Q: What does r2SCAN meta-GGA give for a Ga atom (bonded to 4 O; 3.22 Å from the defect) at an O vacancy holding one H (charge +1; as H on metal; the missing O was bonded to 2 In and 1 Zn; nearest metals In at 1.9 Å, In at 2.2 Å, Zn at 3.0 Å, Ga at 3.2 Å and In at 3.7 Å) in amorphous In-Ga-Zn oxide (In:Ga:Zn = 3:1:1) (remark: such values missed their lab check; a learned potential made the glass; includes a lasting rearrangement of the glass)?
A: The quadrupole interaction constant C_Q of the ⁷¹Ga nucleus is -18.4 MHz and the EFG tensor asymmetry is 0.27.

Task: estimate the r2SCAN+rVV10 result for a T-phase (P42/nmc) ZrO₂ (101) film with 5 layers of metal ions and vacuum on both sides (hkl in the 3.6 × 3.6 × 5.2 Å cell setting, NH-for-O substitution at 2 per 45 Å² on each face) (remark: not checked against measurements).
Answer: cation layer 1–2 spacing (surface layer = 1, avg. of both sides) 2.917 Å and cation layer 2–3 spacing (surface layer = 1, avg. of both sides) 2.949 Å

Task: estimate the r2SCAN+rVV10//rev-vdW-DF2 result for SiBr₂I₂ adsorbed on Si-terminated t-WSi₂(112) (remark: the same calculation in rev-vdW-DF2 missed its lab check; an adsorbate has partly split; a pose with a barely broken bond is lower; some starts fell apart, so it may be short-lived).
Answer: adsorption energy E_ads (negative = bound) -1.11 eV and formation energy ΔEf with respect to gaseous HBr, SiH₄, HI and H₂ -4.04 eV

Task: estimate the r2SCAN+rVV10//rev-vdW-DF2 result for the reaction CH3C(O)CHC(CH2)O* → CH3CCHC(CH2)O* + O* on Si-terminated NiSi2(111) (remark: the same calculation in rev-vdW-DF2 missed its lab check).
Answer: activation energy from the adsorbed reactant 0.95 eV